Simulation summary

[r2SCAN ΔSCF] Ru(0001)–amorphous SiO2–Ru(0001) junction with O added at an areal density of 1.1 nm⁻², Ru atom (bonded to 1 F at 2.42 Å and 9 Ru at 2.57 to 2.77 Å; bonded to the added F; in the electrode's outer plane) at F on O's site (2.4 Å into the amorphous SiO2 from the electrode's outer plane) in a stack (remark: atoms' shifts narrowly missed their lab check; one small model of the interface): Ru 3d core-level shift relative to the free RuO4 molecule (solid BE from EF, molecular BE from E_vac) = -15.55 eV, shift in the ruthenium 3d binding energy from its average in the interior of the electrode in the structure without the defect = -0.43 eV
[PBEsol ΔSCF on r2SCAN geometries] Ru(0001)/a-HfO2/Ru(0001), Ru atom (bonded to 9 Ru at 2.56 to 2.78 Å; in the electrode's outer plane) in a stack (remark: atoms' shifts narrowly missed their lab check; one small model of the interface; the stack has a lower, rebuilt form): Ru 3d core-level shift relative to the free RuO4 molecule (solid BE from EF, molecular BE from E_vac) = -14.97 eV, Ru 3d chemical shift from the mean binding energy in the electrode interior = -0.39 eV, Ru 3d XPS shift (initial-state part, referenced to the average peak position inside the electrode) = -0.28 eV, screening part of the Ru 3d XPS chemical shift, measured from the mean peak position inside the electrode = -0.11 eV